Calculated properties

r²SCAN+rVV10 run on BaNiIn [P63/mmc] finished: E_form = -0.15 eV atom⁻¹
DFT-LDA run on MoAg2Cu [I4/mmm] finished: E_form = 0.63 eV atom⁻¹
AM05 run on LiTcF6 [Fm-3m] finished: E_form = -2.29 eV atom⁻¹
r²SCAN+D3(BJ) run on ReSSe [P3m1] finished: E_form = -0.28 eV atom⁻¹
SevenNet-0 (machine-learned potential) run on Li2AgPS4 [I-42m] finished: E_form = -0.69 eV atom⁻¹
DFT-LDA run on Ti4InSnC2 [P-6m2] (remark: doubtful: it includes the strain energy of another functional's geometry) finished: E_form = -0.79 eV atom⁻¹
r²SCAN-L run on Y3NiAl5 [P-62m] finished: E_form = -0.61 eV atom⁻¹
MACE-MPA-0 (machine-learned potential) run on CdAlNO [Pmc21] finished: E_form = -1.36 eV atom⁻¹